Simulation summary

## monoclinic Fe2TeSeS2 [#6]
PET-OMat-S (machine-learned potential) results
volume: 16.7 Å^3/atom

## orthorhombic ZrAg4 [#71]
SevenNet-0 (machine-learned potential) results
volume: 19.1 Å^3/atom

## hexagonal MoRuGe [#187]
MACE-MPA-0 (machine-learned potential) results
volume: 14.7 Å^3/atom

## tetragonal HgZn2SSe2 [#119]
DFT-PBEsol results
volume: 23.2 Å^3/atom

## trigonal KMgSbBr6 [#149]
DFT-r2SCAN results
volume: 34.8 Å^3/atom

## rhombohedral MgNi6Ga8 [#148]
DFT-PBEsol results
volume: 13.7 Å^3/atom

## rhombohedral Al3GaSb3As [#160]
DFT-r2SCAN results
volume: 27.7 Å^3/atom

## orthorhombic Ni10Au2InCo3 [#47]
PET-OMat-S (machine-learned potential) results
volume: 12.4 Å^3/atom

## tetragonal Ru2Pd2SbAs [#115]
DFT-HSE06 results
volume: 16.9 Å^3/atom

## orthorhombic MgPt2Ga [#69]
PET-MAD-S 1.6 (machine-learned potential) results
volume: 15.0 Å^3/atom

## Zn2SnO4 [Cmmm]
DFT-PBEsol results
volume: 11.8 Å^3/atom

## monoclinic BaPdO3 [#12]
MACE-MPA-0+D3(BJ) (machine-learned potential) results
volume: 15.1 Å^3/atom

## orthorhombic Mg2Rh [#63]
PET-OMAD-S (machine-learned potential) results
volume: 16.2 Å^3/atom

## V4Al5 [I4/mmm]
r²SCAN+rVV10 results
volume: 14.2 Å^3/atom

## monoclinic Hg4Zn6SeSTe8 [#8]
PET-MAD-S 1.6 (machine-learned potential) results
volume: 29.6 Å^3/atom

## hexagonal Sc4GaC2Bi [#187]
DFT-PBEsol results
volume: 17.6 Å^3/atom

## Nb5Cr4Fe [P4/mmm]
r²SCAN+rVV10 results
volume: 14.7 Å^3/atom

## HfTaRu2 [Fm-3m]
DFT-PBEsol results
volume: 16.0 Å^3/atom

## tetragonal Mn3Fe [#139]
PET-OMat-S (machine-learned potential) results
volume: 11.3 Å^3/atom

## monoclinic Zr6C4NO [#12]
DFT-PBEsol results
volume: 12.4 Å^3/atom

## orthorhombic PbTe2 [#58]
DFT-PBEsol results
volume: 37.9 Å^3/atom

## trigonal TaCrGaC [#164]
PET-OMat-S (machine-learned potential) results
volume: 13.0 Å^3/atom

## tetragonal Ba2SrPbO5 [#111]
DFT-HSE06 results
volume: 20.2 Å^3/atom

## KAg3ZrS4 [P-43m]
DFT (LDA) results
volume: 24.9 Å^3/atom